## low-density non-crystalline InGaZnO4 (mass density 5.53 g/cm³), Ga atom (bonded to 4 O; 3.24 Å from the defect) at interstitial H (charge +1; as a hydroxyl; nearest metals Zn at 2.6 Å, In at 2.7 Å, In at 2.8 Å, Ga at 3.2 Å and Ga at 3.2 Å)
DFT-r2SCAN results
remark: such values missed their lab check; a learned potential made the glass; includes a lasting rearrangement of the glass
quadrupole coupling C_Q of ⁷¹Ga: 19.7 MHz
field-gradient asymmetry η: 0.73